{"compound": "O-site N with added F close to the a-Al2O3/a-InGaZnO4 interface", "system": "at a depth of 2.5 Å in amorphous InGaZnO4 from interface 1", "method": "HSE", "remark": "one site in one model", "total spin magnetisation in charge state +2 [Bohr magnetons]": 2, "largest local magnetic moment by Hirshfeld analysis, on N, charge state +2 [Bohr magnetons]": 0.95}
{"compound": "monoclinic HfO2", "space_group": "P21/c", "system": "Br on O's site, on the O site with 3 Hf neighbours at a mean 2.08 Å, net spin 0 μB at charge +1 and 1 μB at charge 0", "method": "HISS", "mass-weighted structural difference ΔQ = (Σ mi ΔR_i²)^½ between charge states +1 and 0 [amu^½ Å]": 2.44, "maximum displacement of any atom between the q = +1 and q = 0 geometries [Å]": 0.18}
{"compound": "beta-Si3N4", "space_group": "P63/m", "system": "substitutional platinum impurity at the silicon site (Pt_Si), charge +1, spin 1/2, about Cs symmetry, nucleus: N with 3 Si at 1.71 to 1.73 Å, 4.39 Å from the atom with the most spin", "method": "HSE", "¹⁴N isotropic hyperfine coupling constant [MHz]": 4.28, "dipolar hyperfine coupling T of ¹⁴N (A∥ = A_iso + 2T) [MHz]": 1.52, "¹⁴N NQCC [MHz]": -2.07, "quadrupole asymmetry parameter": 0.21, "Voronoi spin population of the atom [electrons]": 0.027, "atomic s spin population ρs (PAW sphere) [electrons]": 0.002}
{"compound": "reaction IrCp(CO)2* + H* → Ir(CO)2* + CpH* on Al/Ir-terminated IrAl(110)", "method": "harmonic transition-state theory on r2SCAN+rVV10//rev-vdW-DF2", "remark": "the same calculation in rev-vdW-DF2 missed its lab check on barriers; a much lower path may exist; DFT didn't follow the whole path", "log10 of the site-normalized forward rate constant in s⁻¹ at unit coverages, 200 °C": -7.7, "log10 of the site-normalized forward rate constant in s⁻¹ at unit coverages, 300 °C": -4.0, "log10 of the site-normalized forward rate constant in s⁻¹ at unit coverages, 400 °C": -1.5, "log10 of the reverse rate constant in s⁻¹ at 300 °C, per site at unit coverages": -5.5}
{"compound": "Mo(CH2CHCH2)* + O* → Mo* + CH2CH(CH2)O* on Mo(110)", "method": "RPBE//rev-vdW-DF2", "remark": "this method puts whole depositions too far uphill", "ΔEr (each adsorbed species calculated separately) [eV]": 1.75}
{"compound": "wurtzite AlN", "system": "substitutional rhenium impurity at the aluminum site (Re_Al), q = +2, 2 unpaired spins", "method": "r2SCAN + T-matrix", "remark": "not checked against measurements; the defect's scattering is probably a little low; a weak resonance can come from the cell's size; leaves out scattering by the defect's spin or reorientation", "frequency of resonant phonon scattering [THz]": 2.5}
{"compound": "elementary step CH2CCCHCHCH* + * → CH2CCCHCHC* + H* on Rh(211)", "method": "r2SCAN+rVV10//rev-vdW-DF2", "remark": "not checked against measurements; the slab's lower magnetic state isn't used", "ΔEr (each adsorbed species calculated separately) [eV]": -0.40}
{"compound": "single Ni atom on defective monolayer h-BN (divacancy, free-standing)", "system": "adsorbed state, 70-atom supercell of the sheet", "method": "HSE06+rVV10 on r2SCAN+rVV10 geometries", "highest occupied molecular orbital (HOMO) energy with respect to the vacuum on the atom's side of the sheet [eV]": -6.26, "LUMO energy relative to the vacuum level on the atom's side [eV]": -3.47}
{"compound": "(111)-oriented silicon passivated with one hydrogen atom on each topmost atom", "system": "ordered monolayer of the alkene C8H8 (Si-H* + R-CH=CH2 → Si-CH2CH2R*, R = phenyl), 3.91 molecules/nm², 2 per cell", "method": "BEEF-vdW on rev-vdW-DF2 geometries", "remark": "not checked against measurements", "ΔE_rxn per molecule (vs uncoated surface + gas, negative if favourable) [eV]": -1.43}
{"compound": "alpha-quartz SiO2", "space_group": "P3221", "system": "Li on Si's site", "method": "HSE", "remark": "this charge state isn't settled", "dNN(Li–O) at q = +3 [Å]": 1.96, "displacement of Li from the lattice site in charge state +3 [Å]": 2.40, "dNN(Li–O) at q = +2 [Å]": 1.76, "displacement of Li from the lattice site in charge state +2 [Å]": 2.09, "dNN(Li–O) at q = 0 [Å]": 1.80, "displacement of Li from the lattice site in charge state 0 [Å]": 1.52}
{"compound": "Al-adsorbed bcc W(110), 1 Al atom per simulation cell", "system": "slab supercell with a 114 Å² surface area per side", "method": "PBEsol + Boltzmann transport", "remark": "the same calculation in r2SCAN missed its lab check", "1 - p (0 for a specular surface)": 0.311, "surface-scattering contribution to the resistivity–thickness product per surface, thick-film limit, averaged over current directions [μΩ cm nm]": 4.18, "excess resistivity × film thickness per surface, thick-film limit, for current flow along [001] [μΩ cm nm]": 5.10, "excess resistivity × film thickness per surface, thick-film limit, for current flow along [1-10] [μΩ cm nm]": 3.26, "per-defect diffuse scattering cross section [Å²]": 28.6, "defect-induced increase in the resistivity-thickness product, scaled to a defect density of 1 nm⁻² [μΩ cm nm]": 3.84}
{"compound": "gas-phase dissociative ionization e⁻ + PdCp(allyl) → PdCp + allyl⁺ + 2 e⁻", "method": "ωB97M-V//ωB97X-D3(BJ)", "remark": "not checked against measurements; far from the other functionals; a structure keeps a stray imaginary mode", "thermochemical onset at 0 K [eV]": 10.80}